Calculated properties

At the DFT (r2SCAN) level, Mg8Pt2Zn (Immm) shows a width of hyperbolic range of 0.00 eV and a mean interband ε2 from 800 to 2500 nm of 50. According to DFT (r2SCAN), Sr2ZnIn (P4/mmm) has a width of hyperbolic range of 0.00 eV and a mean interband ε2 from 800 to 2500 nm of 28. According to DFT (r2SCAN), MgAgAl (Imma) has a width of hyperbolic range of 0.00 eV and a mean interband ε2 from 800 to 2500 nm of 53. At the DFT (r2SCAN) level, CuAg2Ga8 (Immm) shows a width of hyperbolic range of 0.00 eV and a mean interband ε2 from 800 to 2500 nm of 79.